Mg₄HgSTe₄ (R3m, #160) was studied in DFT-HSE06, where its ΔHf equals -0.95 eV atom⁻¹.
Within optPBE-vdW, TaRu₂ (P6₃/mmc, #194) is found to have a ΔHf of -0.18 eV atom⁻¹.
LaGaSi (C2/m, #12) was studied in SG4, where its ΔHf equals -0.69 eV atom⁻¹.
Within RPA@r²SCAN, Hf3Si (Pm-3m) is found to have a ΔHf of -0.25 eV atom⁻¹.
Within SG4, Zn₄Pt₂InAl (P6̄m2, #187) is found to have a ΔHf of -0.35 eV atom⁻¹.
Within r²SCAN+D3(BJ), HfTi₂SSe₅ (P3m1, #156) is found to have a ΔHf of -1.43 eV atom⁻¹.
Al₅P₃BiSb (R3m, #160) was studied in DFT (LDA) (remark: doubtful: it includes the strain energy of another functional's geometry), where its ΔHf equals -0.28 eV atom⁻¹.
Within DFT-PBEsol, CaHfN2 (R-3m) is found to have a ΔHf of -0.98 eV atom⁻¹.
Sc₆PtAuIn₄ (I4/mmm, #139) was studied in DFT-r2SCAN, where its ΔHf equals -0.73 eV atom⁻¹.
BaKAuF₆ (C2, #5) was studied in SevenNet-0 (machine-learned potential), where its ΔHf equals -2.34 eV atom⁻¹.
Ba₄Co₂Ag₂CN (I4/mmm, #139) was studied in DFT (LDA) (remark: doubtful: it includes the strain energy of another functional's geometry), where its ΔHf equals -0.19 eV atom⁻¹.
Within RPA@r²SCAN, ZrSSe (P3m1, #156) is found to have a ΔHf of -1.66 eV atom⁻¹.
K₄GaBr₅ (I4, #79) was studied in rev-vdW-DF2 (remark: doubtful: it includes the strain energy of another functional's geometry), where its ΔHf equals -1.72 eV atom⁻¹.
Within DFT-r2SCAN, Sr₂CuO₂Cl (R3̄m, #166) is found to have a ΔHf of -2.39 eV atom⁻¹.
Within DFT-PBEsol, EuFeGe₃ (I4mm, #107) is found to have a ΔHf of -0.50 eV atom⁻¹.
Within SOGGA, SrYInSnO₆ (R3, #146) (remark: doubtful: it includes the strain energy of another functional's geometry) is found to have a ΔHf of -2.38 eV atom⁻¹.
Si₅C₄Ge (I4̄m2, #119) was studied in DFT-HSE06, where its ΔHf equals 0.01 eV atom⁻¹.
Within DFT-r2SCAN, Zr₈Ni₃Ge (P422, #89) is found to have a ΔHf of -0.40 eV atom⁻¹.
BaSr₃Zn₄In₄ (Pm, #6) was studied in DFT-HSE06, where its ΔHf equals -0.38 eV atom⁻¹.
Within DFT-r2SCAN, Ga₃Al₂P₃As₂ (Imm2, #44) is found to have a ΔHf of -0.58 eV atom⁻¹.
Within PET-OMat-S+D3(BJ) (machine-learned potential), Ca₂SCl₂ (P3̄m1, #164) is found to have a ΔHf of -2.55 eV atom⁻¹.
Within DFT-PBEsol, KLiBe₂As₂ (P3̄m1, #164) is found to have a ΔHf of -0.42 eV atom⁻¹.
BaCaBeSb₂ (Cmc2₁, #36) was studied in SevenNet-0 (machine-learned potential), where its ΔHf equals -0.74 eV atom⁻¹.
Ca4P2IBr (P2/m) was studied in PET-MAD-S 1.6 (machine-learned potential), where its ΔHf equals -1.77 eV atom⁻¹.